First-principles data

## LaMoO5 (P21/c)
r²SCAN results
La 5d electron count per atom (filled states): 1.0
mean energy of the filled lanthanum 5d states measured from the valence band edge: -3.91 eV
La 4f electron count per atom (filled states): 0.2
mean energy of the filled lanthanum 4f states measured from the valence band edge: -2.73 eV
Mo 4d electron count per atom (filled states): 3.4
mean energy of the filled molybdenum 4d states measured from the valence band edge: -5.10 eV

## PdNi₃Se₈ (C2/m)
r2SCAN+rVV10 results
Ni 3d electron count per atom (filled states): 8.6
occupied Ni 3d band centre relative to E_F: -2.95 eV
Pd 4d electron count per atom (filled states): 8.7
occupied Pd 4d band centre relative to E_F: -4.27 eV
Se 4p electron count per atom (filled states): 4.3
occupied Se 4p band centre relative to E_F: -3.54 eV